Compound; System; Theory; Remark; Result
bare siloxane-reconstructed α-quartz SiO₂(0001); "etch step (*O)3SiF + HCl(g) → (*O)2SiClF + *OH (HCl breaking the Si-O back bond; once the site has reacted with 1 HF), lateral cell size: 1.44 nm²"; transition-state theory on rev-vdW-DF2//r²SCAN+rVV10; r2SCAN+rVV10 missed its lab check on barriers; "decadic logarithm of the barrier-crossing frequency per vacant site in s⁻¹ from the gas at 1 Torr and 25 °C -16.0; decadic logarithm of the barrier-crossing frequency per vacant site in s⁻¹ from the gas at 1 Torr and 250 °C -8.2; decadic logarithm of the barrier-crossing frequency per vacant site in s⁻¹ from the gas at 1 Torr and 600 °C -3.9; log10(k/s⁻¹) for barrier crossing from the adsorbed state at 25 °C -10.4; log10(k/s⁻¹) for barrier crossing from the adsorbed state at 250 °C -1.3"
H-terminated Si(111) with one H per top-layer Si atom; "etch step (*Si)SiBr3 + Br(g) → *Si• + SiBr4(g) (Br• breaking the last Si-Si back bond; once the site has reacted with 2 HBr), in-plane supercell area: 1.15 nm2"; transition-state theory on rev-vdW-DF2//r²SCAN+rVV10; "r2SCAN+rVV10 missed its lab check on barriers; semilocal DFT tends to lower or remove radicals' barriers; the path was followed in a higher electronic state; without the halogen atom's spin-orbit coupling"; "common logarithm of the reaction frequency per free site in s⁻¹ at 25 °C, gas supplied at 1 Torr 3.6; common logarithm of the reaction frequency per free site in s⁻¹ at 250 °C, gas supplied at 1 Torr 3.9; common logarithm of the reaction frequency per free site in s⁻¹ at 600 °C, gas supplied at 1 Torr 4.1"
clean Ge(111)-(2×2) adatom reconstruction; "reaction BCl3(g) → BCl2* + Cl* (dissociative adsorption; BCl2 goes to the Ge rest atom and Cl to the Ge adatom) at an adatom and the nearest rest atom (bare Ge and bare Ge), 1.66 nm² simulation cell"; transition-state theory on rev-vdW-DF2//r²SCAN+rVV10; r2SCAN+rVV10 missed its lab check on barriers; "log10 of the number of barrier crossings per second per free site from the gas at 1 Torr, 300 °C 4.4; log10 of the number of barrier crossings per second per free site from the gas at 1 Torr, 400 °C 4.0; log10 of the number of barrier crossings per second per free site from the gas at 1 Torr, 500 °C 3.7; log10(k/s⁻¹) from the adsorbed state at 300 °C 9.0; log10(k/s⁻¹) from the adsorbed state at 400 °C 9.5; log10(k/s⁻¹) from the adsorbed state at 500 °C 10.0"